## C2H8N4O3 [P21/c, No. 14], at 1 GPa
r²SCAN+D4 results
remark: doubtful
hole effective mass (harmonic mean over directions): 3.520 m_e

## ScSbSe3 [P21/m, No. 11], +1.6% biaxial strain in the (001) plane
LAK results
hole effective mass (harmonic mean over directions): 0.598 m_e

## Si2H6O2S [Cmcm, No. 63]
LAK results
hole effective mass (harmonic mean over directions): 1.888 m_e

## Y2GaAlN4 [C2/m, No. 12], -0.5% uniaxial strain along [010]
GGA-PBEsol results
hole effective mass (harmonic mean over directions): 0.521 m_e
strain energy per atom: 0.158 meV/atom
uniaxial normal stress (compression negative): -0.830 GPa

## CsTaCl6 [F-43m, No. 216]
LDA results
remark: doubtful
hole effective mass (harmonic mean over directions): 1.399 m_e

## KRuAlH6 [P312, No. 149]
MS2 results
remark: doubtful
hole effective mass (harmonic mean over directions): 8.083 m_e

## CO2-III [Cmce], +1.2% uniaxial strain along [100]
r²SCAN-L results
hole effective mass (harmonic mean over directions): 3.434 m_e

## ordered Si0.5Sn0.5 [I-4, No. 82], -0.8% biaxial strain in the (001) plane
BEEF-vdW results
hole effective mass (harmonic mean over directions): 0.076 m_e
strain energy per atom: 1.115 meV/atom
mean in-plane normal stress in the tension-positive convention: -0.801 GPa

## LaCdPS [R-3m, No. 166]
GGA-PBEsol results
hole effective mass (harmonic mean over directions): 0.632 m_e

## KNbO3 [P4mm], +2% biaxial strain in the (110) plane, other dimensions held
r²SCAN results
remark: doubtful
hole effective mass (harmonic mean over directions): 1.541 m_e

## Pb2Sn2HgS5 [Cm, No. 8]
SCAN+rVV10 results
remark: doubtful
hole effective mass (harmonic mean over directions): 0.329 m_e

## Ba4AsTe2I [I4/mmm, No. 139], on the lattice of Ba4SbTe2I
r²SCAN results
hole effective mass (harmonic mean over directions): 0.601 m_e
Hill-averaged shear modulus GH: 15.42 GPa
Hill Young's modulus EH: 38.08 GPa
elastic stiffness c11: 57.83 GPa
elastic stiffness c12: 7.94 GPa

## Mg3Pb3Se5Te [P3m1, No. 156]
r²SCAN results
hole effective mass (harmonic mean over directions): 0.949 m_e

## PdSeBr [C2/m, No. 12]
HLE16 results
hole effective mass (harmonic mean over directions): 1.800 m_e

## K5AgO2Se [P4/mmm, No. 123], -2% uniaxial strain along [001]
PBEsol+D3 results
remark: doubtful
hole effective mass (harmonic mean over directions): 1.993 m_e

## Ti3Pt2NiSi3 [P3m1]
WC results
hole effective mass (harmonic mean over directions): 1.840 m_e

## ordered MgSe0.8Te0.2 [I4/m, No. 87]
TASK results
hole effective mass (harmonic mean over directions): 0.470 m_e

## Pb3HgZn3S7 [R3m, No. 160]
r²SCAN results
hole effective mass (harmonic mean over directions): 0.465 m_e

## PbAgTeF [P4/nmm, No. 129]
GGA-PBEsol results
remark: doubtful
hole effective mass (harmonic mean over directions): 0.554 m_e

## C4H10Br2CuN10 [P-1, No. 2], at 8 GPa
rVV10 results
remark: doubtful
hole effective mass (harmonic mean over directions): 2.510 m_e

## SrFe2O4 [Imma, No. 74]
r²SCAN results
remark: doubtful
hole effective mass (harmonic mean over directions): 0.803 m_e

## Rb2CsNbO4 [I-42m]
GGA-PBEsol results
remark: doubtful
hole effective mass (harmonic mean over directions): 2.910 m_e

## Cd5Mg3S7Te [Cm, No. 8]
GGA-PBEsol results
hole effective mass (harmonic mean over directions): 0.469 m_e
50th-percentile optical transition energy: 5.578 eV

## PdSnS [Pca21, No. 29]
LAK results
remark: doubtful
hole effective mass (harmonic mean over directions): 0.453 m_e

## LaY4ScO9 [Cm, No. 8]
r²SCAN results
remark: doubtful
hole effective mass (harmonic mean over directions): 3.947 m_e

## CdZnSnO4 [Pmma, No. 51], -3% uniaxial strain along [001]
r²SCAN results
remark: doubtful
hole effective mass (harmonic mean over directions): 3.274 m_e

## BaAgNaSe2 [Cmme]
GGA-PBEsol results
remark: doubtful
hole effective mass (harmonic mean over directions): 0.602 m_e

## AuSb3O6 [P2/m, No. 10], at 5 GPa
r²SCAN results
hole effective mass (harmonic mean over directions): 1.476 m_e

## HfTa3O6 [R-3, No. 148]
GGA-PBEsol results
hole effective mass (harmonic mean over directions): 2.659 m_e

## SnHg2Zn2S5 [C2221, No. 20]
r²SCAN results
remark: doubtful
hole effective mass (harmonic mean over directions): 0.915 m_e

## PbPtO4 [I41md, No. 109]
TM results
remark: doubtful
hole effective mass (harmonic mean over directions): 2.393 m_e

## TaReTe4 [Pmmn, No. 59]
TM results
remark: doubtful
hole effective mass (harmonic mean over directions): 0.995 m_e